DFT results

With r2SCAN meta-GGA, we obtain for a neutral Cu-on-In antisite defect in Y2InCu in P4/mmm (periodic cell with 32 atoms) a mean outward NN displacement Δr around the defect of -0.112 angstrom and a largest host-atom relaxation distance of 0.114 angstrom.
Calculations on a neutral Sb-on-Se antisite defect (3-fold site) in Sb2Se3 in Pnma (periodic cell with 40 atoms) with PBE+D3(BJ) yield a mean outward NN displacement Δr around the defect of 0.006 angstrom and a largest host-atom relaxation distance of 0.157 angstrom.
Calculations on a neutral vacant N site (next to 6 Ti) in WTi3N4 in P-3m1 (periodic cell with 32 atoms) with DFT-LDA yield a mean outward NN displacement Δr around the defect of 0.041 angstrom and a largest host-atom relaxation distance of 0.046 angstrom.
Calculations on a neutral vacant Sr site in SrCeO3 in P3m1 (-1.5% biaxial strain in the (0001) plane of the ordered structure, 45-atom supercell) with DFT (PBE) yield a mean outward NN displacement Δr around the defect of 0.101 angstrom and a largest host-atom relaxation distance of 0.226 angstrom.
Calculations on a neutral Ge vacancy (site 9 of 9) in Ge3Si in P3m1 (36-atom cell) with DFT (PBE) yield a mean outward NN displacement Δr around the defect of -0.622 angstrom and a largest host-atom relaxation distance of 2.332 angstrom.
Calculations on a neutral Zn vacancy in wurtzite ZnO in P63mc (36-atom cell) with DFT (PBE) yield a mean outward NN displacement Δr around the defect of 0.216 angstrom and a largest host-atom relaxation distance of 0.236 angstrom.
With DFT (PBEsol), we obtain for a neutral vacant Si site (next to 6 Co, 1 Ni and 6 Si) in Co3NiSi4 in R3 (periodic cell with 32 atoms) a mean outward NN displacement Δr around the defect of -0.015 angstrom and a largest host-atom relaxation distance of 0.120 angstrom.
Calculations on a neutral vacant N site (site 1 of 5) in Al2B3N5 in Cm (periodic cell with 30 atoms) with DFT (PBEsol) yield a mean outward NN displacement Δr around the defect of 0.160 angstrom and a largest host-atom relaxation distance of 0.364 angstrom.